GaZn3Cu3 [Cmmm]
functional: r²SCAN
average Bader volume per Cu atom: 12.9 Å^3
average Bader volume per Zn atom: 13.7 Å^3
average Bader volume per Ga atom: 15.1 Å^3